DFT results

Task: estimate the LDA result for L10 NiFe (space group P4/mmm).
Answer: ΔE_f -0.03 eV per atom

Task: estimate the SevenNet-0 (machine-learned potential) result for Ba2AgInO4 (space group P4/mmm) (remark: without LO-TO splitting).
Answer: maximum zone-center phonon frequency (no LO-TO splitting) 573 cm-1

Task: estimate the GGA-PBEsol result for TaNb3O8 (space group No. 21) (pressurized to 16 GPa) (remark: doubtful: the average over energy may be far from the value at the Fermi level itself, and can even change the other way).
Answer: density of electronic states g(E) within roughly 0.4 eV on either side of the Fermi level 0.185 states/eV per atom

Q: What does r²SCAN give for Ruddlesden-Popper Sr3Fe2O6 (space group I4/mmm)?
A: The net magnetization is 0.00 μB per atom.